Simulation summary

According to TM, tetragonal HfPt2Si2 (I4/mmm) has a volume of 15.6 Å³ per atom.